GaNbI8 in Cmcm by r²SCAN+U → mean atomic volume 43.8 Å³/atom
Ti3Zn2Ga in Cmmm by r²SCAN, for the best-conducting or the mean polarisation (remark: above a zero of ε1 at 0.85 eV that is too damped to count) → first plasmon energy Ep (best-conducting or mean polarisation) 15.44 eV
CuZn3InS5 in P1, (01-1) surface by r2SCAN → E_surf 0.41 J m-2
Ga2Ge2S5 in Pna21 by Boltzmann equation in r²SCAN → fractional contribution of intermode tunnelling to κph at T = 300 K from the phonon Boltzmann equation in r2SCAN 5.13 %, r2SCAN anisotropy ratio (max/min) of the lattice thermal conductivity κL at 300 K 1.49, lattice thermal conductivity along the least conductive direction at 300 K (r2SCAN) 2.38 W/(m·K), average frequency-normalised phonon broadening at 300 K at the r2SCAN level 1.1 %, r2SCAN BTE lattice thermal conductivity at 300 K, averaged over x, y and z 3.05 W/(m·K)